DFT results

Formula & System & Theory & Remark & Log10 of the rate constant of molecular desorption in s⁻¹ (150 °C) & Log10 of the rate constant of molecular desorption in s⁻¹ (250 °C) & Log10 of the rate constant of molecular desorption in s⁻¹ (350 °C) & Log10 of the rate constant of molecular desorption in s⁻¹ (450 °C) \\
\hline
amorphous SiO$_2$ with a methylated surface, used as a model of SiOCH, having 2.8 Si-CH$_3$ and 1.4 OH per square nanometer & H2 adsorbed on a full inhibitor layer of bis(dimethylamino)dimethylsilane (bound by SiMe2(NMe2)2 + H* → SiC4H12N* + C2H7N; 0.7 per nm²), 1.45 nm² cell & transition-state theory on rev-vdW-DF2//r2SCAN+rVV10 & r2SCAN+rVV10 missed its lab check on layers' densities and losses; one patch of a glass that a learned potential made; the slab may have a lower form & 12.9 & 12.8 & 12.7 & 12.7 \\